With PBEsol on HSE06 geometries, we obtain for Nb on Si's site in 4H-SiC [P63mc] (4H polytype, charge 0, spin 1/2, on the quasi-cubic site of Si, about C1 symmetry, nucleus: Si with 4 C at 1.86 to 1.91 Å, 3.03 Å from the atom with the most spin) (remark: not fully relaxed; the isotropic part lacks core polarization) an isotropic ²⁹Si hyperfine coupling a of -69.0 MHz and an axial ²⁹Si hyperfine coupling b (A∥ = a + 2b) of -1.38 MHz.